Computed values

HfGe2 (Cmcm), (100) surface, 3.8 Å film by HSE06 → vacuum work function 4.43 eV
NiCo2Rb2S4 (Fmmm) by PBEsol → net magnetic moment μ 0.22 Bohr magnetons per atom
InScSr (100) surface (P4/nmm), 12.3 Å thin film by HSE06 → valence band maximum below the vacuum level 3.45 eV
CrNi5 (P4/mmm) by SevenNet-l3i5 (machine-learned potential) (remark: without LO-TO splitting) → highest phonon wavenumber at q = 0 (without LO–TO splitting) 285 cm⁻¹
CoIr2Zr (C2/m) by BEEF-vdW → average volume per atom 15.0 A^3/atom
TaTi3C4 (Pm-3m) by HISS → D(E) averaged from about 0.4 eV below to about 0.4 eV above EF 0.175 states/eV per atom
CoTeBr (Pmmn), ultrathin sheet, 1L nanosheet by rVV10 → net magnetic moment μ 0.04 Bohr magnetons per atom
Zr3HfN4 (110) surface (P4/mmm), 11.4 Å thin film by HSE06 (remark: doubtful) → D(E) averaged from about 0.2 eV below to about 0.2 eV above EF 0.257 states/eV per atom
Pd5NiCo6Fe4 (P-1) by PBEsol → mean separation ⟨d⟩ between palladium and its 12 closest neighbors 2.590 angstrom
Ga2PdY2 (010) surface (C2/m), 4.3 Å thin film by r²SCAN → D(E) averaged from about 0.2 eV below to about 0.2 eV above EF 0.817 states/eV per atom
Zr4NbAu3 (P4/mmm), Hf substituting for Nb, 1 in 4 by HSE06 → substitution energy E_sub -0.19 eV
Sc6SiS5 (010) surface (C2/m), 5.5 Å thin film by EV93 → computed energy band gap 0.00 eV
ScRuNiZn (F-43m), (110) surface, 6.4 Å film by HSE06 → D(E) averaged from about 0.2 eV below to about 0.2 eV above EF 0.551 states/eV per atom
Zn2CdBe3Te6 (P3m1), Cl incorporated on the Te sublattice (Cl_Te) (site 2 of 6), sublattice concentration 1/24 by PBEsol → substitution energy E_sub 0.56 eV
V2Co2Zn (P4/mbm), (101) surface, 9.9 Å film by r²SCAN → D(E) averaged from about 0.2 eV below to about 0.2 eV above EF 0.892 states/eV per atom
In5NiMg (P4/mmm), neutral In vacancy (V_In) (11-fold site), pure-element reservoirs, 28-atom supercell by PBEsol → ΔEf 0.43 eV
Rh2Ir3 (110) surface (I4/mmm), 5.7 Å thin film by HSE06 → computed energy band gap 0.00 eV
TaTiMg (P4/nmm), Mo incorporated on the Ta sublattice (Mo_Ta), sublattice concentration 1/8 by HSE12 → D(E) averaged from about 0.4 eV below to about 0.4 eV above EF 0.538 states/eV per atom
Mn2Fe3Co2 (C2/m), (110) surface, 3.8 Å film by HSE06 → D(E) averaged from about 0.2 eV below to about 0.2 eV above EF 0.301 states/eV per atom, spin polarisation in the vicinity of the Fermi level -3.65 %, max. atomic spin moment ms 4.185 μB
Ca2PtNi3 (R-3m), neutral N interstitial, 24-atom cell, from the pure elements by MS2 (remark: doubtful: it includes the strain energy of another functional's geometry) → ΔEf -0.49 eV
Ti2AlKO6 (C2/c) by PBEsol → average volume per atom 14.8 A^3/atom
GaPt2Zr2 (100) surface (C2/c), 8.8 Å thin film by LDA (remark: doubtful: it includes the strain energy of another functional's geometry) → surface energy per unit area 2.35 J/m2
Zn6NiMn (P4/mmm), neutral Zn vacancy (V_Zn) (site 1 of 2), periodic cell with 32 atoms by r2SCAN+rVV10 → D(E) averaged from about 0.4 eV below to about 0.4 eV above EF 0.354 states/eV per atom, spin polarisation in the vicinity of the Fermi level -12.25 %, net magnetic moment of the simulation cell (spin only) 13.86 μB, max. atomic spin moment ms 3.730 μB
HfBaAs2 (R-3m), neutral Hf antisite on the Ba site (Hf_Ba), pure-element reservoirs, 28-atom supercell by WC (remark: doubtful: it includes the strain energy of another functional's geometry) → ΔEf 2.43 eV